Computed values

HSE06+D3 predicts that C22H4O2F8 [No. 2] has a formation energy from the elements of -0.46 eV/atom.